GaN$_6$Sc$_5$ (Amm2) (-0.5% (001) biaxial strain) was studied in PET-OMAD-S (machine-learned potential), where its energy relative to the unstrained structure equals 0.534 meV atom⁻¹ and its mean biaxial stress (tension positive) equals -1.310 GPa.

ordered In$_{0.25}$Ga$_{0.75}$Te (P3m1) (under uniaxial strain of -1% in the [1-100] direction) was studied in DFT-LDA (remark: doubtful: the gap is so narrow that the bands may be crossed or inverted), where its calculated energy band gap equals 0.13 eV.

ordered Ba$_{0.5}$Sr$_{0.5}$Hf$_{0.5}$Ti$_{0.5}$O$_3$ (F-43m) was studied in r2SCAN meta-GGA, where its ΔE$_f$ equals -3.53 eV/atom.

sulvanite Cu$_3$S$_4$V was studied in GGA-PBE, where its orientationally averaged effective hole mass (harmonic average) equals 0.777 m₀.